N2O adsorbed on Mo(110) precovered with 3.6 PF3 per nm², 1.12 nm² cell by rev-vdW-DF2 (remark: an adsorbed state may be short-lived; only a state on top of the layer, and a chemisorbed one may have been missed; it may split as it lands) => N–N bond length in the adsorbate 1.14 Å, r(N–O) within the adsorbate 1.19 Å